Computed values

Cs2InBiBr4Cl2 (I4/mmm, No. 139) was studied in PBE+SOC (remark: doubtful: it includes the strain energy of another functional's geometry), where its excess enthalpy over a mechanical mixture of Fm-3m Cs2InBiCl6 and Fm-3m Cs2InBiBr6 equals 1.872 meV atom⁻¹.